AgMnTe2 (R3m)
functional: hybrid DFT (HSE06)
remark: not the ground state
maximum local spin moment: 4.238 μ_B

PtCuF4 (Immm), +3% uniaxial strain along [100], other dimensions held
functional: hybrid DFT (HSE06)
remark: doubtful: the k-mesh, or the interpolation on it, may be too coarse
maximum local spin moment: 0.724 μ_B

Mn2GeBr6 (P-31c)
functional: DFT (r2SCAN)
maximum local spin moment: 4.409 μ_B

Mg2NiO3 (P-3m1)
functional: TASK
maximum local spin moment: 1.696 μ_B